First-principles data

[DFT-PBEsol] InAl₂PAs₂ [P3m1, No. 156]: calculated band gap = 0.86 eV
[DFT-PBEsol] TiMo2 [P-3m1]: density of states within about 0.2 eV of the Fermi level = 1.023 states/eV per atom, mean Fermi velocity = 3.995 10⁵ m/s, shear modulus (Hill average) = 72.50 GPa, Young's modulus (Hill average) = 195.6 GPa, elastic constant C11 = 313.1 GPa, elastic constant C12 = 162.3 GPa